Crystal  Symmetry  System  Theory  Remark  Result
Ti5Si3  P63/mcm  interstitial Cd  PBEsol on r2SCAN geometries  not checked against measurements; it pushes an atom of Si off its site  solution energy of Cd relative to bulk Cd 2.27 eV
NbSi2  P6222  Rh on Nb's site, rich limits set by the pure elements or spontaneous vacancies, ignoring other compounds  PBEsol on r2SCAN geometries  not checked against measurements  heat of solution of bulk rhodium at the Nb-rich limit 0.93 eV; heat of solution of bulk rhodium at the Si-rich limit -1.05 eV